Calculated properties

- KNiIO6 (potassium nickel(IV) periodate) (#149), at a temperature of 300 K: r²SCAN median heat-carrier MFP 26 nm, median heat-carrier speed 3.0 km s⁻¹, median lifetime of the phonons responsible for heat conduction 8.7 ps
- ZnTaO3 (#2): r²SCAN electronic contribution to the dielectric constant 5.41, ionic permittivity 21.5, n 2.33, optical birefringence 0.331, sub-bandgap reflectance 0.159, electronic polarizability volume 9.72 Å³ per formula unit
- monoclinic Lu2O3 (C2/m), at 600 K: r²SCAN upper cut-off frequency enclosing 50% of the integrated spectral thermal conductivity κ(ω) for 100 nm grains 74 cm⁻¹, upper cut-off frequency enclosing 90% of the integrated spectral thermal conductivity κ(ω) for 100 nm grains 237 cm⁻¹
- Ca2VO3(AsO4) (Cm), holes: HSE06 with spin–orbit coupling thermoelectric power (TEP) at 600 K with doping of 1e+18 per cubic centimetre 799 μV K⁻¹, thermoelectric power (TEP) at 600 K with doping of 1e+19 per cubic centimetre 600 μV K⁻¹, thermoelectric power (TEP) at 600 K with doping of 1e+20 per cubic centimetre 403 μV K⁻¹, thermoelectric power (TEP) at 600 K with doping of 1e+21 per cubic centimetre 216 μV K⁻¹
- Ga2SiS (#122), positive charge carriers (holes): r²SCAN with spin–orbit coupling thermoelectric power (TEP) at 600 K with doping of 1e+18 per cubic centimetre 730 μV K⁻¹, thermoelectric power (TEP) at 600 K with doping of 1e+19 per cubic centimetre 532 μV K⁻¹, thermoelectric power (TEP) at 600 K with doping of 1e+20 per cubic centimetre 334 μV K⁻¹, thermoelectric power (TEP) at 600 K with doping of 1e+21 per cubic centimetre 146 μV K⁻¹
- Ag2CdGeS4 (Pmn21), holes: HSE06 with spin–orbit coupling peak τ-scaled power factor σS²/τ at 300 K 7.9 ×10¹⁰ W/(m K² s), peak τ-scaled power factor σS²/τ at 600 K 24 ×10¹⁰ W/(m K² s), peak τ-scaled power factor σS²/τ at 900 K 37 ×10¹⁰ W/(m K² s)
- KAuSe2 (#127): r²SCAN+rVV10 heat of formation -0.68 eV/atom
- In2AlCrO6 (#146), at a temperature of 600 K: r²SCAN+U phonon thermal conductivity 5.7 W/mK, isotopically pure lattice thermal conductivity 5.7 W/mK, κ_ph with boundary scattering for 100 nm grains 3.9 W/mK, thermal diffusivity of the lattice 1.6 mm²/s, ρc_v 3.60 MJ/(m³ K), heat-capacity-weighted anharmonic phonon linewidth as a percentage of frequency 3.1
- DyCo3B2 (#191): r²SCAN pressure dependence ∂ν_i/∂P of the highest-frequency vibration 5.6 cm-1/GPa, Grüneisen parameter of the highest-frequency mode 1.94, minimum of −∂ln ω_i/∂ln V over modes with ω_i ≥ 50 cm-1 0.6, bulk modulus (K) 209 GPa
- NiRhP (#129): r²SCAN with spin–orbit coupling (remark: The undoped crystal's own electrons and holes change the coefficient by 10 μV/K or more up to 10²¹ per cm³ at 300 K, up to 10²¹ at 600 K and up to 10²¹ at 900 K, and the second set's often at heavier doping and lower temperature too. Those values, of which some even have their sign reversed, hang on the overlap, and on giving electrons and holes the same relaxation time. r2SCAN can close a real gap) S_undoped(300 K) -6 μV K⁻¹, S_undoped(600 K) -11 μV K⁻¹, S_undoped(900 K) -16 μV K⁻¹
- Aurivillius-phase La2Bi2Ti3O12, positive charge carriers (holes): r²SCAN with spin–orbit coupling thermoelectric power (TEP) at 300 K with doping of 1e+18 per cubic centimetre 653 μV K⁻¹, thermoelectric power (TEP) at 300 K with doping of 1e+19 per cubic centimetre 456 μV K⁻¹, thermoelectric power (TEP) at 300 K with doping of 1e+20 per cubic centimetre 276 μV K⁻¹, thermoelectric power (TEP) at 300 K with doping of 1e+21 per cubic centimetre 155 μV K⁻¹
- ZnPtF6 (R-3): r²SCAN u_rms,∥c(Zn, 298 K) 0.091 Å, rms displacement of Zn perpendicular to c at 298 K 0.097 Å, u_rms,∥c(Pt, 298 K) 0.078 Å, rms displacement of Pt perpendicular to c at 298 K 0.083 Å, u_rms,∥c(F, 298 K) 0.119 Å, rms displacement of F perpendicular to c at 298 K 0.113 Å
- La2HfO5 (Pnma): r²SCAN specific heat capacity at constant volume c_V (T = 298 K) 0.305 J/g·K
- ZrP2O7 (zirconium pyrophosphate) (#205), CB electrons: HSE06 with spin–orbit coupling thermoelectric power (TEP) at 600 K with doping of 1e+18 per cubic centimetre -688 μV K⁻¹, thermoelectric power (TEP) at 600 K with doping of 1e+19 per cubic centimetre -490 μV K⁻¹, thermoelectric power (TEP) at 600 K with doping of 1e+20 per cubic centimetre -294 μV K⁻¹, thermoelectric power (TEP) at 600 K with doping of 1e+21 per cubic centimetre -113 μV K⁻¹
- Bi2CuO4 (copper bismuth oxide) (#108), at a temperature of 300 K: r²SCAN median heat-carrier MFP 44 nm, median heat-carrier speed 2.1 km s⁻¹, median lifetime of the phonons responsible for heat conduction 22 ps
- PbIBr (lead bromide iodide) (#62): r²SCAN+rVV10 root-mean-square displacement of Pb along one axis at 298 K 0.168 Å, root-mean-square displacement of I along one axis at 298 K 0.142 Å, root-mean-square displacement of Br along one axis at 298 K 0.137 Å